Simulation summary

## BSeF (Amm2)
r²SCAN+D4 results
atomic volume: 19.7 A^3/atom

## hexagonal LiICl2 (P63/mmc, #194)
GGA-PBEsol results
directionally averaged hole effective mass (harmonic mean): 0.882 mₑ

## Lu2CCl2 (R-3m), at 3 GPa
r²SCAN+D3(BJ) results
atomic volume: 18.9 A^3/atom

## Ruddlesden-Popper Sr3Fe2O6, sheared by +1.5% between the [001] and [110] axes
r²SCAN results
remark: not the ground state; without LO-TO splitting
highest Γ-point phonon frequency: 618 cm-1